At the HSE06 level, Pb3CdSe3Te (space group R3m, rhombohedral) shows a calculated band gap of 1.0 eV. According to PBEsol, NbRuIr (space group P63/mmc) has a resistivity at 300 K of 26 μΩ cm. According to r²SCAN, magnesium zinc mercury oxide (MgZnHgO3) (space group P2/m, monoclinic) (remark: doubtful: two programs disagree under PBEsol) has a shortest distance from Hg to its first shell of neighbours of 1.984 Å and a longest distance from Hg to its first shell of neighbours of 1.984 Å. According to r²SCAN, aluminum vanadium oxide (AlVO4) (space group Cmcm, orthorhombic) has an energy of formation of -2.9 eV per atom. At the vdW-DF3-opt1 level, Sn9C (space group R3m) shows a density of states within about 0.2 eV of the Fermi level of 0.236 states/eV per atom. According to PET-OMat-S (machine-learned potential), sodium ruthenium fluoride (NaRuF6) (space group R-3, rhombohedral) (-1% biaxial strain in the (0001) plane) (remark: doubtful: it relaxed to a cell whose proportions differ from the given one's by over 8%) has a lowest optical phonon at the zone centre (negative if imaginary) of 50.16 cm⁻¹. According to r²SCAN, the Ta-V-Mo compound TaV4Mo3 (space group P4/mmm, tetragonal) has a density of states within about 0.2 eV of the Fermi level of 1.053 states/eV per atom. At the HSE06 level, LaNiO3 (space group R-3c) shows a net moment of 0.2 μB per atom.